First-principles data

[DD-PBE0 on HSE06 geometries] wurtzite AlN [P6₃mc], Ge dopant on an Al site paired with a native N interstitial (Ge_Al–Nᵢ), charge +1, spin 1/2, about Cs symmetry, nucleus: N with 1 Ge at 1.84 Å and 3 Al at 1.89 to 1.94 Å, 2.82 Å from the atom with the most spin, mean of 2 alike: isotropic ¹⁴N hyperfine coupling a = 2.75 MHz, axial ¹⁴N hyperfine coupling b (A∥ = a + 2b) = 0.90 MHz, quadrupole coupling eQVzz/h of ¹⁴N = 1.97 MHz, net spin on the atom (in its Voronoi cell) = 0.014 electrons
[PBEsol on HSE06 geometries] wurtzite GaN [P63mc], Cd on Ga's site next to Ge on Ga's site, charge +1, spin 1/2, about C1 symmetry, nucleus: N with 3 Ga at 1.90 to 1.93 Å and 1 Cd at 2.13 Å, 3.54 Å from the atom with the most spin: isotropic ¹⁴N hyperfine coupling a = 1.31 MHz, axial ¹⁴N hyperfine coupling b (A∥ = a + 2b) = 3.03 MHz, quadrupole coupling eQVzz/h of ¹⁴N = 0.60 MHz, net spin on the atom (in its Voronoi cell) = 0.060 electrons
[r²SCAN on HSE06 geometries] cubic BN, C dopant on a N site paired with a C dopant on a N site (C_N–C_N), charge -1, spin 1/2, about C2v symmetry, nucleus: N with 4 B at 1.56 to 1.59 Å, 2.58 Å from the atom with the most spin, mean of 2 alike (remark: in a test radical the isotropic part was over 25% off the all-electron value): isotropic ¹⁴N hyperfine coupling a = 8.22 MHz, axial ¹⁴N hyperfine coupling b (A∥ = a + 2b) = 2.33 MHz